## NbAl₃ [I4/mmm, No. 139], D0₂₂ lattice strained normal to the (110) plane, in-plane lattice parameters held fixed
DFT-r2SCAN results
tension-positive in-plane direct stress along [001] at the highest stress reached: 7.48 GPa
in-plane normal stress σ ⊥ [001] at σ_max (+ for tension): 5.18 GPa
smallest niobium–aluminum separation at maximum stress between atoms that were neighbours at zero strain: 2.71 Å
largest separation of initially neighbouring niobium and aluminum atoms at the highest stress reached: 3.28 Å
minimum Al–Al distance at maximum stress among atoms that are neighbors in the unstrained crystal: 2.71 Å
d_max(Al–Al) at peak stress over the neighbour pairs of the undeformed lattice: 3.28 Å